Simulation summary

When the reaction O-GeH3* + O3 → O-GeH2(OOOH)* (oxidant's insertion; following O-H* + Ge2H6 → O-GeH3* + GeH4; the grafted Ge is bonded to one O of the surface; GeH3 = germyl) on α-cristobalite SiO2(101) with 4.9 single silanols per nm² (1.63 nm² cell) is calculated with rev-vdW-DF2//r2SCAN+rVV10 (remark: not checked against measurements; one determinant describes ozone poorly), the E_a from the adsorbed state is 0.11 eV, the relative energy of the transition state (zero = separated reactants) is -0.18 eV, the reverse barrier is 2.56 eV and the E_a,overall (largest energy increase from any state to a later one) is 0.11 eV.
We ran HSE06 on r2SCAN+rVV10 geometries on a free-standing (101) slab of polar orthorhombic (Pca21) HfO2 with 4 cation layers (c as the polar axis, uptake of 3 H2O per surface plus transfer of 1 H⁺ from the positive to the negative surface, cell area 36 Å²) (remark: not checked against measurements; the bare film is only metastable; sensitive to the arrangement of H) and found that its ionization potential change ΔI compared with the bare slab (bulk valence band top to vacuum level, both faces averaged) is -0.23 eV.
When the reaction Al(CH3CH(CH2)CH3)3* → Al(CH3CH(CH2)CH3)2* + CH3CH(CH2)CH3* on Al-terminated RuAl(100) precovered with 1.2 dmbd per nm² (1.61 nm² cell, dmbd: 2,3-dimethylbutadiene) is calculated with harmonic transition-state theory on RPBE//rev-vdW-DF2 (remark: any barrier to entering the layer is left out; may be too fast, as any rise to the separated fragments isn't counted), the log10 of the reactive uptake coefficient at 300 °C, excluding site blocking by the layer is -30.6.
We ran rev-vdW-DF2//r2SCAN+rVV10 on the reaction O-H* + (O)2ZrCl2* → (O)3ZrCl* + HCl (later ligand exchange; following O-H* + ZrCl4 → O-ZrCl3* + HCl and then O-H* + O-ZrCl3* → (O)2ZrCl2* + HCl; the grafted Zr is bonded to two O and one OH of the surface) on hydroxylated α-Al2O3(0001) with 15.3 bridging OH/nm² (lateral cell area of 1.37 nm²) (remark: not checked against measurements; other bonds change too) and found that its energy change of reaction, final state = separated products is 1.42 eV.